Au3TaTe4 (P-43m), temperature: 300, bands: hse06, carriers: electrons, doping: 19 by perturbation theory (r²SCAN) → ε_inf specified in the AMSET settings 9.2
Tl3SCl (C2/m) by perturbation theory (r²SCAN) → ε_inf specified in the AMSET settings 8.2
Pd2BrCl3 (P1), temperature: 300, bands: hse06, carriers: holes, doping: 19 by perturbation theory (r²SCAN) → ε_inf specified in the AMSET settings 6.3
ZnBe4Se5 (R3m, No. 160), temperature: 300, bands: hse06, carriers: holes, doping: 19 by perturbation theory (r²SCAN) → ε_inf specified in the AMSET settings 5.7
KGaSbH (Pmn21), temperature: 300, bands: hse06, carriers: electrons, doping: 19 by perturbation theory (r²SCAN) → ε_inf specified in the AMSET settings 6.9
Na2Te4O9 (P-1, No. 2) by perturbation theory (r²SCAN) → ε_inf specified in the AMSET settings 3.9
BeICl (Immm, No. 71), temperature: 300, bands: hse06, carriers: holes, doping: 19 by perturbation theory (r²SCAN) → ε_inf specified in the AMSET settings 3.0
BePdS2 (P42/mmc), temperature: 300, bands: hse06, carriers: holes, doping: 19 by perturbation theory (r²SCAN) → ε_inf specified in the AMSET settings 9.4
2H-LiNbS2, temperature: 300, bands: hse06, carriers: holes, doping: 19 by perturbation theory (r²SCAN) → ε_inf specified in the AMSET settings 11.6
CsICl2 (R-3m), temperature: 300, bands: hse06, carriers: holes, doping: 19 by perturbation theory (r²SCAN) → ε_inf specified in the AMSET settings 3.4
InGaO3 (R3m, No. 160), temperature: 300, carriers: electrons, doping: 19 by r2SCAN meta-GGA → ε_inf specified in the AMSET settings 4.1, static relative permittivity supplied to AMSET 11.5, effective polar optical phonon energy ħω_po 70 meV, longitudinal (P-wave) modulus fed into AMSET 304 GPa
GeSeS (Cc, No. 9), temperature: 300, bands: hse06, carriers: holes, doping: 19 by perturbation theory (r²SCAN) → ε_inf specified in the AMSET settings 5.9
2H-PbI2 (P-3m1), temperature: 300, bands: hse06, carriers: electrons, doping: 19 by perturbation theory (r²SCAN) → ε_inf specified in the AMSET settings 5.7
KAgCl2 (P4/mmm, No. 123), temperature: 300, carriers: holes, doping: 19 by r2SCAN meta-GGA → ε_inf specified in the AMSET settings 3.3
Na2ZnS2 (Ibam, No. 72), temperature: 300, bands: hse06, carriers: holes, doping: 19 by perturbation theory (r²SCAN) → ε_inf specified in the AMSET settings 4.0
ZrSe2 (P-3m1) by perturbation theory (r²SCAN) → ε_inf specified in the AMSET settings 10.6
beta-InSe by r2SCAN meta-GGA → ε_inf specified in the AMSET settings 7.1, electron deformation potential 3.9 eV, AMSET electron mobility along the second-best axis at 600 K 184 cm² V⁻¹ s⁻¹, polar optical phonon (POP) fraction of intrinsic electron scattering at 600 K 96 %, AMSET n-type conductivity at 600 K for n = 10¹⁹ cm⁻³ 448 S/cm, electron mobility at n = 10¹⁹ cm⁻³ and 600 K (AMSET) 280 cm² V⁻¹ s⁻¹
RbAuS (Cmcm, No. 63), temperature: 300, bands: hse06, carriers: holes, doping: 19 by perturbation theory (r²SCAN) → ε_inf specified in the AMSET settings 4.2
Ba2ZnS3 (Pnma, No. 62), temperature: 300, bands: hse06, carriers: holes, doping: 19 by perturbation theory (r²SCAN) → ε_inf specified in the AMSET settings 5.0
NaScS2 (P6_3/mmc, No. 194), temperature: 300, bands: hse06, carriers: holes, doping: 19 by perturbation theory (r²SCAN) → ε_inf specified in the AMSET settings 5.5
cubic GaN, temperature: 300, bands: hse06, carriers: electrons, doping: 19 by perturbation theory (r²SCAN) → ε_inf specified in the AMSET settings 5.5
defect chalcopyrite ZnGa2S4 (I-4, No. 82), temperature: 300, bands: hse06, carriers: holes, doping: 19 by perturbation theory (r²SCAN) → ε_inf specified in the AMSET settings 5.5
LiZn4GaO6 (C222), temperature: 300, bands: hse06, carriers: electrons, doping: 19 by perturbation theory (r²SCAN) → ε_inf specified in the AMSET settings 3.9
PdCl2 (C2/m, No. 12), temperature: 300, bands: hse06, carriers: holes, doping: 19 by perturbation theory (r²SCAN) → ε_inf specified in the AMSET settings 4.7